{"formula": "RhSi", "sg": "Pnma", "case": "interstitial Au", "xc": "RPBE on r²SCAN geometries", "remark": "not checked against measurements; it pushes an atom of Rh off its site", "solution energy of Au relative to bulk Au [eV]": 3.60}